DFT results

Calculations on MoB2O6 (Pbcm) with r2SCAN+U+rVV10 yield an energy of formation of -2.22 eV/atom. With r2SCAN+rVV10, we obtain for Bi2BeV2O9 (No. 36) a volume of 12.1 Å³/atom. With r2SCAN+rVV10, we obtain for CaMgTe2 (No. 166) a computed band gap of 2.14 eV. With r2SCAN+U, we obtain for Ti3WO9 (No. 5) an energy of formation of -2.92 eV/atom. Calculations on BaSrInO3Cl (No. 129) with r2SCAN+rVV10 yield a bulk modulus of 85 GPa. Calculations on ZnZr6N4 (No. 63) with r2SCAN yield a net moment of 0.00 μB/atom. With r2SCAN, we obtain for Fe3Ga2Al (No. 74) a bulk modulus of 136 GPa. Calculations on Sc4O3N2 (No. 63) with r2SCAN yield a volume of 11.3 Å³/atom. With r2SCAN, we obtain for the (110) surface of Y2AuAl (No. 225) a work function of 3.71 eV. Calculations on La3GaO (No. 221) with r2SCAN yield a shear modulus of 39 GPa and a Young's modulus of 99 GPa. With HSE06, we obtain for MgWN2 (P-6m2) a computed least direct gap of 1.52 eV and a computed band gap with spin-orbit coupling of 0.56 eV. With r2SCAN+rVV10, we obtain for the (110) surface of Cs2AgH2I2F3 (No. 5) a surface energy of 0.19 J/m2. With r2SCAN+rVV10, we obtain for CuTe (No. 156) a density of 6.81 g/cm³, an energy above competing phases of 51 meV/atom, a cohesive energy of 3.34 eV/atom and a states at Fermi level of 0.68 per eV per atom. In the lab, CuTe (Pmmn) shows a cohesive energy of 578 kJ/mol (heats of formation). In the lab, CuTe (orthorhombic, Pmmn) shows a density of 7.09 g/cm³ (298 K). Calculations on Ba4Sr12LaAsS16 (No. 139) (no spin) with r2SCAN+rVV10 yield a computed band gap of 0.59 eV. With a search for hops corrected in HSE06 (with a learned potential, which alone relaxed some or all structures), we obtain for AcCuO3 (Pm-3m) (ion: O, by: vacancy, directions: 3) a migration barrier for O by vacancies in all three directions, by HSE06 of 0.86 eV. Calculations on RbVN2 (No. 15) with r2SCAN+rVV10, for its lowest face yield a surface energy of 0.28 J/m² and an ionisation energy of the face of 2.98 eV. With a learned potential (on structures that it relaxed and DFT didn't), we obtain for double perovskite Ba2InNbO6 (ion: H, by: interstitial, directions: 3) a migration barrier for interstitial H in all three directions, by a learned potential of 0.56 eV. Calculations on Rb2AlBO4 (No. 216) with r2SCAN yield an energy of formation of -2.52 eV/atom. Calculations on Bi6MoO9Cl6 (C2/m) (gap: HSE06, wavelength: 589, thickness: 500) with r2SCAN with spin-orbit coupling, by independent particles and with the shift to HSE06's gap, where absorption reaches 1 per μm (remark: by direct transitions alone, 0.49 eV above the indirect gap) yield a photon energy at which absorption reaches 1 per μm with spin-orbit coupling of 3.63 eV. With r2SCAN+rVV10, we obtain for Sc4SbTe3 (No. 139) a density of 5.65 g/cm³, an energy above competing phases of 50 meV/atom, a cohesive energy of 4.67 eV/atom and a states at Fermi level of 0.58 per eV per atom. Calculations on TbCu2Al (No. 225) with PBEsol yield an energy of formation of -0.35 eV/atom. With r2SCAN, we obtain for ThOs2B2 (Fddd) a volume of 15.2 Å³/atom. Calculations on an arsenic atom occupying a selenium lattice site (As_Se) in Ge2SiSe4Br4 (No. 17) with the study of a defect (r2SCAN+rVV10, against HSE06's band edges, with one trapped carrier's self-interaction removed) yield a defect's formation energy in mid-gap, under the growth that favours it of 1.30 eV. Calculations on Ba6Cd2As2S5 (No. 166) with r2SCAN+rVV10 yield a computed band gap of 1.11 eV.